When Ge replacing Fe in ε-FeSi (1 in 16) is calculated with r2SCAN (remark: doubtful: the moment doesn't fit the electron count, so bands are partly filled on this k-mesh), the total magnetization of the cell is 10.66 Bohr magnetons and the largest local spin magnetic moment μ_spin is 1.704 Bohr magnetons.

When Ge replacing vanadium in Cu3Au-type VPt3 (1 in 8) is calculated with mBEEF (remark: doubtful), the total magnetization of the cell is 10.26 Bohr magnetons.

When Co replacing Al in orthorhombic Al2 Mg1 O4 (Cmcm, #63) (1 in 20) is calculated with PBEsol, the total magnetization of the cell is 4 Bohr magnetons and the largest local spin magnetic moment μ_spin is 2.817 Bohr magnetons.

When Ag replacing Pd in orthorhombic K1 Na1 Pd1 Se2 (Cmc2_1, #36) (1 in 6) is calculated with PBEsol, the total magnetization of the cell is 1 Bohr magnetons and the largest local spin magnetic moment μ_spin is 0.171 Bohr magnetons.